formula, case, functional, remark, result
Sb in place of one Si atom 1.9 Å below the Si-terminated TaSi2(10-12) surface, -, rev-vdW-DF2, this method missed its lab check on pure metals, "reaction energy of Sb-for-Si substitution by SbH3 gas, with 3/2 H2(g) and solid Si as by-products 0.08 eV; ΔE_seg (this site minus the equivalent site at 4.2 Å depth) -0.12 eV"
Sb substituting for one Pt atom at a depth of 4.0 Å in Si-terminated PtSi(011), b < a < c setting, RPBE on rescaled rev-vdW-DF2 geometries, "the same calculation in rev-vdW-DF2 missed its lab check on pure metals; metastable, as a structure with a displaced host atom lies lower", "reaction energy of Sb-for-Pt substitution by SbH3 gas, with 3/2 H2(g) and solid Pt as by-products 3.11 eV"
one S-for-Si substitution 3.0 Å deep in NiSi2(111) with Si termination, -, r²SCAN+rVV10 on rescaled rev-vdW-DF2 geometries, the same calculation in rev-vdW-DF2 missed its lab check on pure metals, formation energy of substitutional S on the Si site relative to H2S(g) − H2(g) and Si(s) 1.61 eV; ΔE_seg (this site minus the equivalent site at 4.6 Å depth) 0.04 eV
single Sb-for-Ni substitution 4.0 Å under the mixed Ni–Si termination of NiSi(111), b < a < c setting, rev-vdW-DF2, "this method missed its lab check on pure metals; metastable, as a structure with a displaced host atom lies over 1 eV lower", "substitutional formation energy E_f (μ_Sb from gaseous SbH3 minus 3/2 H2, μ_Ni from ferromagnetic solid Ni) 2.84 eV"
Pt_Ir defect 4.4 Å below the Ir(111) surface, -, RPBE on rescaled rev-vdW-DF2 geometries, the same calculation in rev-vdW-DF2 missed its lab check on pure metals, substitution energy of Pt for Ir relative to bulk Pt and bulk Ir 0.22 eV
O_Rh defect 3.7 Å below the Rh(100) surface, optimized geometry has O off its nominal site, BEEF-vdW on rescaled rev-vdW-DF2 geometries, the same calculation in rev-vdW-DF2 missed its lab check on pure metals, formation energy of substitutional O on the Rh site relative to H2O(g) − H2(g) and Rh(s) 3.72 eV
As in place of one Cu atom 1.2 Å below the Cu(110) surface, As relaxes off the site, rev-vdW-DF2, this method missed its lab check on pure metals, "reaction energy of As-for-Cu substitution by AsH3 gas, with 3/2 H2(g) and solid Cu as by-products -1.10 eV; ΔE_seg (this site minus the equivalent site at 3.7 Å depth) -0.60 eV"
Sb on Zr's site in amorphous Zr61Ni39, mean over sites, DFT (r2SCAN), not checked against measurements; a learned potential made the glass; only 2 sites gave a value, E_f of the substitutional defect relative to bulk Sb and bulk Zr -0.87 eV